[DD-r²SCAN] beta-silicon nitride (space group P6₃/m, hexagonal), V_N-Ge_Si, N site, CN = 3 (Si), d_avg = 1.73 Å, M = 1 μB (q = 0), 0 μB (q = -1), metastable at q = -1 (remark: such values missed their lab check): photoluminescence linewidth at 0 K for recombination of a conduction-band electron with the defect in charge state 0 = 0.57 eV, FWHM at 0 K of the luminescence from hole capture by a centre of charge -1 = 0.56 eV
[r²SCAN+rVV10] amorphous SiO₂ with a surface OH density of 4.1 nm⁻², band of the symmetric C-H stretch of CH3 bonded to C (2 modes per cell) at the reacting site after the step O-H* + Hf(NEtMe)4 → O-Hf(NEtMe)3* + HNEtMe, simulation cell of 1.5 nm² (remark: not checked against measurements; one small patch, and a learned potential made the glass; the product may have lower forms): per-cell infrared absorption intensity for light polarized normal to the surface = 6.2 km/mol
[r²SCAN+rVV10] one Ta atom on free-standing monolayer h-BN with a single N vacancy (remark: this method missed its lab check): energy at the penetration transition state, referenced to the free atom = -2.82 eV, saddle-point energy for Ta permeation through the sheet, relative to bulk Ta = 5.48 eV, energy relative to an adatom on the pristine sheet at the transition state for passing through = -2.02 eV
[PBEsol on rescaled r²SCAN geometries] cubic gold (Au) (space group Fm-3m, cubic), isolated [110] wire in vacuum, 1.04 nm in diameter,, 14 atoms per unit cell (remark: not checked against measurements): E − E_bulk per atom at 0 K = 0.497 eV atom⁻¹, energy relative to bulk, normalised to the nominal surface area (T = 0 K) = 1.20 J/m2
[ωB97X-D3(BJ)] gaseous GaS⁻, singlet, anion of: gallium monosulfide: Ga-S internuclear distance = 2.114 angstrom
[r²SCAN+rVV10] wurtzite AlN with Be on 8.33% of the cation sites and Hf on 8.33% of the cation sites, stress-free, one quasi-random Al40Be4Hf4N48 cell (remark: this method missed its lab check): electromechanical coupling coefficient k_t² = 8.0 %
[binary-encounter-Bethe (BEB) theory on Hartree-Fock orbitals with an ωB97M-V threshold] gaseous C6H5F, name: fluorobenzene (remark: not checked against measurements): total electron-impact ionization cross section Q_ion(10 eV) = 0.172 Å², total electron-impact ionization cross section Q_ion(12 eV) = 0.811 Å², total electron-impact ionization cross section Q_ion(15 eV) = 1.81 Å², total electron-impact ionization cross section Q_ion(20 eV) = 4.02 Å², total electron-impact ionization cross section Q_ion(30 eV) = 7.90 Å², total electron-impact ionization cross section Q_ion(50 eV) = 11.5 Å²
[HSE06] rhombohedral YOF (space group R-3m), P on F's site (remark: a charge may not be stable; the host's gap may be too narrow): acceptor ionization energy (0/-1) = 4.12 eV, (0/-1) defect level below the bottom of the conduction band = 2.51 eV, (-1/-2) defect level above the top of the valence band = 4.17 eV, (-1/-2) defect level below the bottom of the conduction band = 2.46 eV
[r²SCAN molecular dynamics] initially adsorbate-free TiN(100) slab with F added at an areal density of 5.6 nm⁻², recoil ejection of TiF from the surface, recoil: 8.993 eV to whole TiF, direction: outward normal, Ti-N bonds to surface: 5, depth of group's Ti below highest atom: 1.79 Å, cell: 0.71 nm², temperature: 0 K, one trajectory: ΔE_pot at 10.15 fs = 0.71 eV, ΔE_pot at 21.66 fs = 2.44 eV, ΔE_pot at 34.67 fs = 4.60 eV, ΔE_pot at 50.7 fs = 5.60 eV, ΔE_pot at 70.35 fs = 6.84 eV, ΔE_pot at 95.61 fs = 6.89 eV
[r²SCAN] amorphous In-Ga-Zn-O (In:Ga:Zn = 2:1:3), O atom (bonded to 1 In and 2 Ga; 3.24 Å from the defect) at interstitial H (charge -1; as H on metal; nearest metals In at 1.7 Å, Ga at 2.6 Å, Zn at 2.7 Å, Ga at 2.8 Å and Zn at 3.1 Å) (remark: not checked against measurements; a learned potential made the glass; usually not the lowest form at this charge; includes a lasting rearrangement of the glass; without the cell's charged background, about 0.2 eV higher per unit of positive charge; with the core hole its sign may differ): O 1s XPS binding energy shift (initial-state approximation) referenced to the mean of all O sites in the defect-free film = 0.23 eV, O 1s BE shift (initial state only, same atom, defective minus pristine) = 0.05 eV
[PBE0-D3(BJ)] gas-phase reaction Si(OEt)4 + H2S → Si(OEt)3(SH) + EtOH (remark: not checked against measurements): reaction enthalpy ΔH_r at T = 298 K = 48.9 kJ/mol, reaction entropy change at 298 K, 1 bar = 40 J/(mol K)
[r²SCAN with semicore states] InGaZnO₄ (amorphous, low density, 4.75 g/cm³), O atom (bonded to 1 In, 1 Ga and 2 Zn at 1.89 to 2.26 Å), undefected host, quenched structure no. 2 (remark: such values missed their lab check; a learned potential made the glass): ¹⁷O quadrupolar coupling constant C_Q = -3.15 MHz
[r²SCAN+rVV10] freestanding (111)-oriented HfO₂ thin film 5 cation layers thick, cut from the ferroelectric orthorhombic Pca2_1 phase, bulk polarization along c, 1×2 supercell, F⁻ bound to the positive termination and F in place of O on the negative one, 3 of each per 90 Å² cell (remark: not checked against measurements): mean QTAIM charge of the cations in cation plane 1 from the surface at the positive end of the polarization = 2.66 e, mean QTAIM charge of the cations in cation plane 2 from the surface at the positive end of the polarization = 2.66 e, mean QTAIM charge of the cations in cation plane 3 from the surface at the positive end of the polarization = 2.66 e, mean QTAIM charge of the cations in cation plane 4 from the surface at the positive end of the polarization = 2.66 e, mean QTAIM charge of the cations in cation plane 5 from the surface at the positive end of the polarization = 2.65 e
[rev-vdW-DF2] the reaction IrH* → Ir* + H* on Ir(111) (remark: this method puts whole depositions too far uphill): ΔE of reaction with adsorbates at infinite separation = 0.06 eV
[r²SCAN] wurtzite AlN with Sc on 27.1% of the cation sites, stress-free, one quasi-random Al35Sc13N48 cell, single domain: elastic stiffness C11 = 326 GPa, elastic stiffness C12 = 145 GPa, elastic stiffness C13 = 128 GPa, elastic stiffness C33 = 244 GPa, elastic stiffness C44 = 104 GPa
[LC-ωPBE-D3(BJ)/SMD//B3LYP-D4] Si–Ge oxidation by H₂O₂(aq) in SiGe modeled as the Si(GeH₃)F₂-GeH₃ cluster, 3 additional explicit water molecules, 1 M etchant, stepwise oxidation (remark: this method missed its lab check): relative Gibbs energy of the pre-reactive complex (25 °C, separated reactants as zero) = 32.3 kJ/mol, Gibbs free energy of the first transition state (Si-O bond formation and H transfer) relative to the separated reactants at 25 °C = 42.9 kJ/mol, Gibbs energy of the addition intermediate at 25 °C measured from the isolated reactants = 40.3 kJ/mol, Gibbs energy of the second transition state relative to the separated reactants (Ge-O forms, Si-Ge breaks, O-O breaks and 2 H transfers, 25 °C) = 92.7 kJ/mol, Gibbs free energy of the product complex relative to the separated reactants at 25 °C = -443.9 kJ/mol